Simulation summary

compound & space group & system & method & remark & result \\
\hline
tetragonal Al3Co2Ti(110) surface & P4/mmm, tetragonal & 4.0 Å film & MACE-MPA-0 (machine-learned potential) & - & surface energy per unit area 1.94 J m-2 \\
orthorhombic Cl5Cs2IrO(001) surface & Cmcm, orthorhombic & 17.3 Å film & r2SCAN meta-GGA & - & net magnetic moment μ 0.22 Bohr magnetons per atom \\
La2Pt3AgSn4 & P-4m2 & neutral Sn vacancy (site 1 of 3), 30-atom cell, from the pure elements & r2SCAN meta-GGA & - & formation enthalpy 2.07 eV \\
tetragonal Ga2Mg3N8Si3 & P-4, tetragonal & V_Ga^{0} (site 1 of 2), 32-atom cell & HSE06 hybrid DFT & - & theoretical largest E_g near the Fermi energy 1.419 eV; theoretical HOMO-LUMO energy gap ΔE_HL 0.600 eV; total spin magnetic moment of the cell 3 μB; maximum local spin moment 0.499 μB \\
Ta4NbMo3 & Pmmm & neutral Nb-on-Ta antisite (next to 6 Mo, 2 Nb and 6 Ta), 32-atom cell & r2SCAN meta-GGA & - & DOS near E_F (about ±0.4 eV) 0.917 states/eV per atom \\
hexagonal AuBa4Rh2Zn & P-6m2, hexagonal & - & r2SCAN meta-GGA & - & unit-cell parameter a 4.552 angstrom; unit-cell parameter c 16.98 angstrom; density 5.547 g/cm3; average nearest-neighbor distance 2.981 angstrom; minimum atomic pair distance r_min 2.628 angstrom \\
tetragonal Ni2RuW & I-4m2, tetragonal & - & PET-OMat-S (machine-learned potential) & - & bulk elastic modulus 247 GPa \\
tetragonal AgAlSe2 & P-4m2, tetragonal & Cd_Ag, 1 in 8 & MS-PBEl & doubtful: it includes the strain energy of another functional's geometry & ΔE_sub 0.74 eV \\
tetragonal Mg2ScZn(100) surface & I4/mmm, tetragonal & 6.8 Å film & r2SCAN meta-GGA & - & average nearest-neighbor distance 2.859 angstrom; film thickness (nucleus to nucleus) 4.681 angstrom; minimum atomic pair distance r_min 2.734 angstrom \\
Li6CuB4O10 & P1 & neutral Cu-on-B antisite (site 2 of 4), 42-atom cell & GGA-PBEsol & - & average displacement of first-nearest-neighbor atoms away from the defect site 0.312 angstrom; greatest distance moved by any host atom 0.704 angstrom \\
Ba2ZnO3 & C2/c & C substituting for O (site 1 of 4), 1 in 12 & r2SCAN+D3(BJ)-ATM & - & ΔE_sub 7.25 eV \\
orthorhombic N6Nb5Ta3 & Amm2, orthorhombic & - & GGA-PBEsol & doubtful: the k-mesh, or the interpolation on it, may be too coarse & unit-cell parameter a 6.169 angstrom; b-axis length 6.143 angstrom; unit-cell parameter c 8.601 angstrom \\
tetragonal BaGa4Pd3 & P4/mmm, tetragonal & - & HSE06 hybrid DFT & - & DOS near E_F (about ±0.4 eV) 0.363 states/eV per atom \\
La3Bi2Te & Immm & - & DFT-LDA & - & DOS near E_F (about ±0.2 eV) 0.347 states/eV per atom \\
rhombohedral CNb2Sb(11-20) surface & R-3m, rhombohedral & 8.2 Å film & HSE06 hybrid DFT & - & E_vac − E_F 4.04 eV \\
LiMgBN2 & I-4m2 & O substituting for N, 1 in 18 & HSE06 hybrid DFT & - & theoretical largest E_g near the Fermi energy 3.410 eV; theoretical HOMO-LUMO energy gap ΔE_HL 0.000 eV \\
tetragonal GeTe & P4/m, tetragonal & - & HSE12s & - & theoretical HOMO-LUMO energy gap ΔE_HL 0.000 eV \\
hexagonal LaRuZn(10-10) surface & P-62m, hexagonal & 18.0 Å film & r2SCAN meta-GGA & - & E_vac − E_F 2.82 eV \\
InGaSSe & P3m1 & - & HSE06+D3 & - & theoretical lowest direct band-gap energy E_dir 1.522 eV; orientationally averaged effective hole mass (harmonic average) 0.429 m_0 \\
tetragonal Mo4RhV5 & P4/mmm, tetragonal & - & MACE-MPA-0 (machine-learned potential) & - & bulk elastic modulus 257 GPa \\
tetragonal CaGa3Ir(100) surface & I4mm, tetragonal & 8.4 Å film & r2SCAN+SOC & - & DOS near E_F (about ±0.2 eV) 0.488 states/eV per atom \\
monoclinic F8GeSnZr & Cm, monoclinic & - & r2SCAN-L & doubtful: it includes the strain energy of another functional's geometry & mixing energy relative to Ge2ZrF8 and Sn2ZrF8 in the C2/m structure -3.117 meV/atom \\
hexagonal C2Nb4SSn & P-6m2, hexagonal & - & GGA-PBEsol & without LO-TO splitting & highest-frequency Γ mode without LO–TO splitting 661 cm-1 \\
orthorhombic S3TeZn4 & Amm2, orthorhombic & V_S^{0} (site 1 of 2), 32-atom cell, from the pure elements & GGA-PBEsol & - & formation enthalpy 3.03 eV \\
CaZrP2 & R3m & (11-20) surface, 7.6 Å film & r2SCAN+SOC & doubtful: it includes the strain energy of another functional's geometry & surface energy per unit area 1.11 J m-2 \\
TaRhP & Pnma & S substituting for P, 1 in 8 & HSEsol & - & DOS near E_F (about ±0.4 eV) 0.380 states/eV per atom \\
monoclinic AuI4K(001) surface & P2_1/c, monoclinic & 20.3 Å film & GGA-PBEsol & - & E_vac − E_CBM 4.96 eV \\
CaAuGa & C2/m & - & PET-MAD-S 1.6 (machine-learned potential) & - & frequency of the lowest Γ-point optical mode (negative values denote imaginary frequencies) 61.45 cm-1 \\
Bi2I2SSe & - & Br_I (site 2 of 2) in a sheet, 1 in 12 & HISS & doubtful & E_vac − E_CBM 4.47 eV \\
PdSe3Sn & - & freestanding sheet & r2SCAN meta-GGA & - & E_vac − E_F 5.26 eV \\
rhombohedral AgMg4PdPt2 & R-3m, rhombohedral & - & HSE06 hybrid DFT & - & theoretical band-gap energy 0.00 eV \\
AgCu2 & P-3m1 & Cd substituting for Ag, 1 in 9 & SG4 & - & DOS near E_F (about ±0.4 eV) 0.309 states/eV per atom \\